DFT results

r2SCAN predicts that an O atom (bonded to 1 In and 3 Zn; 2.84 Å from the defect) at an O vacancy holding two H (charge 0; as two H on metals; the missing O was bonded to 4 Zn; nearest metals Zn at 1.9 Å, Zn at 1.9 Å, Zn at 1.9 Å, Zn at 2.2 Å and Ga at 3.5 Å) in amorphous In-Ga-Zn oxide (In:Ga:Zn = 5:1:6) (remark: not checked against measurements; a learned potential made the glass; with the core hole its sign may differ) has an O 1s binding energy shift without final-state effects, relative to the O average in the defect-free film of 0.26 eV and a ΔEB(O 1s, initial state) with respect to the same site in the defect-free cell of -0.28 eV.
r2SCAN predicts that an O atom (neighbours Zn at 1.82 Å (which has 4 O), Zn at 1.88 Å (4 O), Zn at 1.92 Å (4 O); 3.14 Å from the defect) at an O vacancy holding one H (charge +1; as H on metal; the missing O was bonded to 4 Zn; nearest metals Zn at 1.8 Å, Zn at 1.9 Å, Zn at 2.6 Å, Zn at 2.7 Å and Zn at 3.1 Å) in a-GaZnO (Ga:Zn = 1:5) (remark: not checked against measurements; a learned potential made the glass; without the cell's charged background, about 0.2 eV higher per unit of positive charge; with the core hole its sign may differ) has an O 1s binding energy shift without final-state effects, relative to the O average in the defect-free film of -0.63 eV and a ΔEB(O 1s, initial state) with respect to the same site in the defect-free cell of -0.53 eV.
r2SCAN gives an O atom (bonded to 1 In and 3 Zn; 3.86 Å from the defect) at an O vacancy holding two H (charge +2; as one H on metal and a hydroxyl; the missing O was bonded to 2 In and 2 Zn; nearest metals Zn at 1.9 Å, Zn at 1.9 Å, In at 2.6 Å, In at 2.9 Å and Zn at 3.3 Å) in a-InZnO (In:Zn = 1:5) (remark: not checked against measurements; a learned potential made the glass; without the cell's charged background, about 0.2 eV higher per unit of positive charge; with the core hole its sign may differ) an O 1s binding energy shift without final-state effects, relative to the O average in the defect-free film of -0.08 eV and a ΔEB(O 1s, initial state) with respect to the same site in the defect-free cell of -0.10 eV.
r2SCAN predicts that an O atom (bonded to 1 In and 2 Zn; 2.84 Å from the defect) at an O vacancy holding one H (charge +1; as H on metal; the missing O was bonded to 1 In and 3 Zn; nearest metals In at 1.8 Å, Zn at 2.1 Å, Zn at 2.3 Å, Zn at 3.1 Å and Zn at 3.3 Å) in a-InZnO (In:Zn = 1:1) (remark: not checked against measurements; a learned potential made the glass; includes a lasting rearrangement of the glass; without the cell's charged background, about 0.2 eV higher per unit of positive charge; with the core hole its sign may differ) has an O 1s binding energy shift without final-state effects, relative to the O average in the defect-free film of -0.36 eV and a ΔEB(O 1s, initial state) with respect to the same site in the defect-free cell of 0.01 eV.
r2SCAN predicts that an O atom (neighbours In at 2.14 Å (which has 5 O), In at 2.20 Å (6 O), In at 2.26 Å (6 O), In at 2.27 Å (5 O); 3.6 Å from the defect) at an O vacancy (charge +2; the missing O was bonded to 3 In; nearest metals In at 2.3 Å, In at 2.4 Å, In at 2.8 Å, In at 3.6 Å and In at 3.6 Å) in amorphous In-Ga-Zn oxide (In:Ga:Zn = 4:1:1) (remark: not checked against measurements; a learned potential made the glass; includes a lasting rearrangement of the glass; without the cell's charged background, about 0.2 eV higher per unit of positive charge; with the core hole its sign may differ) has an O 1s binding energy shift without final-state effects, relative to the O average in the defect-free film of 0.36 eV and a ΔEB(O 1s, initial state) with respect to the same site in the defect-free cell of 0.61 eV.
r2SCAN gives an O atom (neighbours Ga at 1.88 Å (which has 4 O), Ga at 1.92 Å (4 O), In at 2.25 Å (5 O); H at 2.25 Å; 2.25 Å from the defect) at interstitial H (charge -1; as H on metal; nearest metals Ga at 1.7 Å, In at 1.8 Å, Ga at 2.3 Å, In at 2.8 Å and Ga at 3.6 Å) in a-InGaO (In:Ga = 1:5) (remark: not checked against measurements; a learned potential made the glass; usually not the lowest form at this charge; without the cell's charged background, about 0.2 eV higher per unit of positive charge; with the core hole its sign may differ) an O 1s binding energy shift without final-state effects, relative to the O average in the defect-free film of -0.18 eV and a ΔEB(O 1s, initial state) with respect to the same site in the defect-free cell of -0.45 eV.
r2SCAN gives an O atom (bonded to 4 Ga; 3.48 Å from the defect) at interstitial H (charge +1; as a hydroxyl; nearest metals Ga at 2.5 Å, Ga at 2.5 Å, Ga at 2.8 Å, Ga at 2.8 Å and In at 3.0 Å) in a-In–Ga–Zn–O with cation ratio In:Ga:Zn = 1:4:1 (remark: not checked against measurements; a learned potential made the glass; without the cell's charged background, about 0.2 eV higher per unit of positive charge; with the core hole its sign may differ) an O 1s binding energy shift without final-state effects, relative to the O average in the defect-free film of 0.35 eV and a ΔEB(O 1s, initial state) with respect to the same site in the defect-free cell of 0.05 eV.
r2SCAN gives an O atom (bonded to 2 Ga and 1 Zn; 2.84 Å from the defect) at an O vacancy holding one H (charge +1; as H on metal; the missing O was bonded to 1 Ga and 2 Zn; nearest metals Ga at 1.7 Å, Zn at 2.0 Å, Zn at 2.2 Å, Zn at 2.9 Å and Zn at 3.8 Å) in a-GaZnO (Ga:Zn = 1:1) (remark: not checked against measurements; a learned potential made the glass; without the cell's charged background, about 0.2 eV higher per unit of positive charge; with the core hole its sign may differ) an O 1s binding energy shift without final-state effects, relative to the O average in the defect-free film of 0.13 eV and a ΔEB(O 1s, initial state) with respect to the same site in the defect-free cell of 0.26 eV.
r2SCAN predicts that an O atom (bonded to 1 In and 3 Ga; to 3 Ga without the defect; 2.62 Å from the defect) at an O vacancy holding two H (charge +2; as one H on metal and a hydroxyl; the missing O was bonded to 2 In, 1 Ga and 1 Zn; nearest metals Zn at 1.8 Å, Ga at 1.9 Å, In at 2.8 Å, In at 2.8 Å and In at 3.2 Å) in a-In–Ga–Zn–O with cation ratio In:Ga:Zn = 3:2:1 (remark: not checked against measurements; a learned potential made the glass; without the cell's charged background, about 0.2 eV higher per unit of positive charge; with the core hole its sign may differ) has an O 1s binding energy shift without final-state effects, relative to the O average in the defect-free film of 0.51 eV and a ΔEB(O 1s, initial state) with respect to the same site in the defect-free cell of 0.24 eV.
r2SCAN predicts that an O atom (bonded to 2 In and 1 Ga; 3.47 Å from the defect) at interstitial H (charge -1; as a hydroxyl; nearest metals Ga at 2.5 Å, In at 2.7 Å, In at 2.9 Å, In at 2.9 Å and In at 2.9 Å) in a-In–Ga–Zn–O with cation ratio In:Ga:Zn = 10:1:1 (remark: not checked against measurements; a learned potential made the glass; metals trap two of the electrons, and in HSE06 such forms are almost never as stable as charge +1; without the cell's charged background, about 0.2 eV higher per unit of positive charge; with the core hole its sign may differ) has an O 1s binding energy shift without final-state effects, relative to the O average in the defect-free film of -0.60 eV and a ΔEB(O 1s, initial state) with respect to the same site in the defect-free cell of 0.08 eV.
r2SCAN predicts that an O atom (bonded to 1 In and 3 Zn; to 1 In and 2 Zn without the defect; 2.77 Å from the defect) at an O vacancy holding one H (charge -1; as H on metal; the missing O was bonded to 1 In and 3 Zn; nearest metals Zn at 1.9 Å, Zn at 2.1 Å, Zn at 2.1 Å, In at 2.2 Å and Zn at 3.1 Å) in a-InZnO (In:Zn = 1:3) (remark: not checked against measurements; a learned potential made the glass; it may ionize in a larger cell; metals trap two of the electrons, and in HSE06 such forms are almost never as stable as charge +1; without the cell's charged background, about 0.2 eV higher per unit of positive charge; with the core hole its sign may differ) has an O 1s binding energy shift without final-state effects, relative to the O average in the defect-free film of 0.09 eV and a ΔEB(O 1s, initial state) with respect to the same site in the defect-free cell of 0.58 eV.
r2SCAN gives an O atom (bonded to 4 In; 2.98 Å from the defect) at an O vacancy (charge 0; the missing O was bonded to 4 In; nearest metals In at 1.7 Å, In at 2.4 Å, In at 2.5 Å, In at 2.8 Å and Zn at 3.7 Å) in amorphous In-Zn oxide (In:Zn = 2:1) (remark: not checked against measurements; a learned potential made the glass; includes a lasting rearrangement of the glass; with the core hole its sign may differ) an O 1s binding energy shift without final-state effects, relative to the O average in the defect-free film of 0.44 eV and a ΔEB(O 1s, initial state) with respect to the same site in the defect-free cell of 0.33 eV.
r2SCAN predicts that an O atom (bonded to 2 In, 1 Ga and 1 Zn; 3.13 Å from the defect) at an O vacancy (charge +2; the missing O was bonded to 1 In and 2 Ga; nearest metals Ga at 1.9 Å, In at 2.0 Å, Ga at 2.2 Å, In at 2.9 Å and Ga at 3.6 Å) in amorphous In-Ga-Zn oxide (In:Ga:Zn = 2:3:1) (remark: not checked against measurements; a learned potential made the glass; includes a lasting rearrangement of the glass; without the cell's charged background, about 0.2 eV higher per unit of positive charge; with the core hole its sign may differ) has an O 1s binding energy shift without final-state effects, relative to the O average in the defect-free film of 0.47 eV and a ΔEB(O 1s, initial state) with respect to the same site in the defect-free cell of 0.42 eV.
r2SCAN predicts that an O atom (bonded to 3 Ga; 2.68 Å from the defect) at an O vacancy holding two H (charge +2; as one H on metal and a hydroxyl; the missing O was bonded to 3 Ga; nearest metals Ga at 1.9 Å, Ga at 2.3 Å, Ga at 2.5 Å, Ga at 2.7 Å and Ga at 2.9 Å) in a-Ga2O3 (remark: not checked against measurements; a learned potential made the glass; without the cell's charged background, about 0.2 eV higher per unit of positive charge; with the core hole its sign may differ) has an O 1s binding energy shift without final-state effects, relative to the O average in the defect-free film of 0.69 eV and a ΔEB(O 1s, initial state) with respect to the same site in the defect-free cell of 0.24 eV.
r2SCAN gives an O atom (bonded to 2 In and 1 Ga; 2.63 Å from the defect) at interstitial H (charge -1; as a hydroxyl; nearest metals Ga at 2.4 Å, In at 2.5 Å, In at 2.6 Å, Ga at 2.6 Å and Ga at 2.8 Å) in a-InGaO (In:Ga = 1:1) (remark: not checked against measurements; a learned potential made the glass; it may ionize in a larger cell; metals trap two of the electrons, and in HSE06 such forms are almost never as stable as charge +1; includes a lasting rearrangement of the glass; without the cell's charged background, about 0.2 eV higher per unit of positive charge; with the core hole its sign may differ) an O 1s binding energy shift without final-state effects, relative to the O average in the defect-free film of -0.70 eV and a ΔEB(O 1s, initial state) with respect to the same site in the defect-free cell of 0.02 eV.
r2SCAN gives an O atom (bonded to 2 In and 1 Ga; 2.65 Å from the defect) at an O vacancy (charge +2; the missing O was bonded to 1 In and 2 Ga; nearest metals Ga at 2.1 Å, In at 2.2 Å, Ga at 2.6 Å, Ga at 2.8 Å and In at 3.6 Å) in a-InGaO (In:Ga = 2:1) (remark: not checked against measurements; a learned potential made the glass; includes a lasting rearrangement of the glass; without the cell's charged background, about 0.2 eV higher per unit of positive charge; with the core hole its sign may differ) an O 1s binding energy shift without final-state effects, relative to the O average in the defect-free film of -0.10 eV and a ΔEB(O 1s, initial state) with respect to the same site in the defect-free cell of 0.46 eV.
r2SCAN predicts that an O atom (bonded to 1 In and 2 Ga; 3.47 Å from the defect) at interstitial H (charge -1; as H on metal; nearest metals Ga at 1.7 Å, In at 1.9 Å, Ga at 3.1 Å, Ga at 3.2 Å and In at 3.2 Å) in a-InGaO (In:Ga = 1:2) (remark: not checked against measurements; a learned potential made the glass; usually not the lowest form at this charge; includes a lasting rearrangement of the glass; without the cell's charged background, about 0.2 eV higher per unit of positive charge; with the core hole its sign may differ) has an O 1s binding energy shift without final-state effects, relative to the O average in the defect-free film of -0.17 eV and a ΔEB(O 1s, initial state) with respect to the same site in the defect-free cell of -0.01 eV.
r2SCAN predicts that an O atom (bonded to 3 Ga; 2.90 Å from the defect) at an O vacancy with one H 3.9 Å away (charge -1; as H on metal; the missing O was bonded to 2 Ga and 2 Zn; the metals nearest to the vacant site are Ga at 1.4 Å, Ga at 1.7 Å, Ga at 2.1 Å, Ga at 3.0 Å and Ga at 3.6 Å) in a-GaZnO (Ga:Zn = 5:1) (remark: not checked against measurements; a learned potential made the glass; metals trap two of the electrons; without the cell's charged background, about 0.2 eV higher per unit of positive charge; with the core hole its sign may differ) has an O 1s binding energy shift without final-state effects, relative to the O average in the defect-free film of 0.19 eV and a ΔEB(O 1s, initial state) with respect to the same site in the defect-free cell of 0.19 eV.
r2SCAN gives an O atom (bonded to 1 In, 1 Ga and 2 Zn; to 1 In, 1 Ga and 1 Zn without the defect; 2.58 Å from the defect) at interstitial H (charge -1; as a hydroxyl; nearest metals Zn at 2.4 Å, Ga at 2.5 Å, Ga at 2.5 Å, Ga at 2.6 Å and Zn at 3.3 Å) in a-In–Ga–Zn–O with cation ratio In:Ga:Zn = 2:1:3 (remark: not checked against measurements; a learned potential made the glass; metals trap two of the electrons, and in HSE06 such forms are almost never as stable as charge +1; includes a lasting rearrangement of the glass; without the cell's charged background, about 0.2 eV higher per unit of positive charge; with the core hole its sign may differ) an O 1s binding energy shift without final-state effects, relative to the O average in the defect-free film of -0.41 eV and a ΔEB(O 1s, initial state) with respect to the same site in the defect-free cell of -0.33 eV.
r2SCAN gives an O atom (bonded to 1 Ga and 2 Zn; to 2 Ga and 1 Zn without the defect; 2.74 Å from the defect) at an O vacancy holding one H (charge +1; as H on metal; the missing O was bonded to 1 Ga and 3 Zn; nearest metals Zn at 1.9 Å, Zn at 1.9 Å, Ga at 2.4 Å, Zn at 3.0 Å and Ga at 3.4 Å) in a-In–Ga–Zn–O with cation ratio In:Ga:Zn = 1:3:2 (remark: not checked against measurements; a learned potential made the glass; without the cell's charged background, about 0.2 eV higher per unit of positive charge; with the core hole its sign may differ) an O 1s binding energy shift without final-state effects, relative to the O average in the defect-free film of -0.72 eV and a ΔEB(O 1s, initial state) with respect to the same site in the defect-free cell of -0.12 eV.
r2SCAN gives an O atom (bonded to 3 In and 1 Ga; 2.74 Å from the defect) at interstitial H (charge -1; as a hydroxyl; nearest metals In at 2.4 Å, In at 2.7 Å, In at 2.7 Å, In at 3.0 Å and Ga at 3.2 Å) in a-In–Ga–Zn–O with cation ratio In:Ga:Zn = 3:1:1 (remark: not checked against measurements; a learned potential made the glass; the structure isn't a minimum in HSE06; it may ionize in a larger cell; metals trap two of the electrons, and in HSE06 such forms are almost never as stable as charge +1; without the cell's charged background, about 0.2 eV higher per unit of positive charge; with the core hole its sign may differ) an O 1s binding energy shift without final-state effects, relative to the O average in the defect-free film of 0.35 eV and a ΔEB(O 1s, initial state) with respect to the same site in the defect-free cell of 0.10 eV.
r2SCAN predicts that an O atom (bonded to 4 In; 3.12 Å from the defect) at interstitial H (charge -1; as a hydroxyl; nearest metals In at 2.5 Å, In at 2.7 Å, In at 2.8 Å, In at 2.9 Å and In at 2.9 Å) in a-In2O3 (remark: not checked against measurements; a learned potential made the glass; it may ionize in a larger cell; metals trap two of the electrons, and in HSE06 such forms are almost never as stable as charge +1; includes a lasting rearrangement of the glass; without the cell's charged background, about 0.2 eV higher per unit of positive charge; with the core hole its sign may differ) has an O 1s binding energy shift without final-state effects, relative to the O average in the defect-free film of 0.04 eV and a ΔEB(O 1s, initial state) with respect to the same site in the defect-free cell of -0.24 eV.
r2SCAN predicts that an O atom (bonded to 1 In, 1 Ga and 1 Zn; 3.62 Å from the defect) at an O vacancy with one H 3.1 Å away (charge -1; as H on metal; the missing O was bonded to 2 Ga and 1 Zn; the metals nearest to the vacant site are In at 1.8 Å, Zn at 2.1 Å, Ga at 2.7 Å, In at 3.0 Å and Ga at 3.1 Å) in a-In–Ga–Zn–O with cation ratio In:Ga:Zn = 1:1:2 (remark: not checked against measurements; a learned potential made the glass; it may ionize in a larger cell; metals trap two of the electrons, and in HSE06 such forms are almost never as stable as charge +1; without the cell's charged background, about 0.2 eV higher per unit of positive charge; with the core hole its sign may differ) has an O 1s binding energy shift without final-state effects, relative to the O average in the defect-free film of -0.90 eV and a ΔEB(O 1s, initial state) with respect to the same site in the defect-free cell of -0.20 eV.
r2SCAN predicts that an O atom (neighbours Zn at 1.99 Å (which has 3 O), Zn at 2.01 Å (4 O), In at 2.14 Å (5 O), In at 2.19 Å (6 O); 3.48 Å from the defect) at an O vacancy (charge +2; the missing O was bonded to 2 In and 1 Zn; nearest metals In at 2.1 Å, Zn at 2.2 Å, In at 2.3 Å, Zn at 2.6 Å and Zn at 3.2 Å) in a-InZnO (In:Zn = 1:2) (remark: not checked against measurements; a learned potential made the glass; without the cell's charged background, about 0.2 eV higher per unit of positive charge; with the core hole its sign may differ) has an O 1s binding energy shift without final-state effects, relative to the O average in the defect-free film of 0.40 eV and a ΔEB(O 1s, initial state) with respect to the same site in the defect-free cell of 0.46 eV.